Calculated properties

According to r2SCAN meta-GGA, zinc metastannate (ZnSnO₃) (space group R3̄c) has a K/G of 2.17, a longitudinal sound velocity vL of 6.78 km s⁻¹, a transverse acoustic velocity of 3.62 km s⁻¹, an average speed of sound of 4.04 km s⁻¹, a θ_Debye of 535 K and a minimum lattice thermal conductivity of 1.5 W m⁻¹ K⁻¹.
According to r2SCAN meta-GGA, zinc hexafluorostannate (ZnSnF₆) (space group P3̄1c) has a K/G of 1.32, a longitudinal sound velocity vL of 4.03 km s⁻¹, a transverse acoustic velocity of 2.48 km s⁻¹, an average speed of sound of 2.73 km s⁻¹, a θ_Debye of 347 K and a minimum lattice thermal conductivity of 0.91 W m⁻¹ K⁻¹.